Calculated properties

cubic perovskite SrNbO$_{3}$ (Pm$\bar{3}$m, #221) (thickness: 50) was studied in FDTD, where its daylight transmission equals 83.5 %, its T$_{sol}$ equals 54.1 % and its spectral selectivity equals 1.54.